compound; system; theory; remark; C_Q (e²qQ/h) of ¹⁷O [MHz]
a-InGaZnO₄; "O atom (bonded to 2 In and 1 Ga; 2.72 Å from the defect) at interstitial H (charge -1; as a hydroxyl; nearest metals Ga at 2.5 Å, Ga at 2.5 Å, Ga at 2.8 Å, Ga at 2.9 Å and In at 3.0 Å)"; HSE06 on r2SCAN geometries; "such values missed their lab check; a learned potential made the glass; metals trap two of the electrons, and in HSE06 such forms are almost never as stable as charge +1; includes a lasting rearrangement of the glass"; 6.00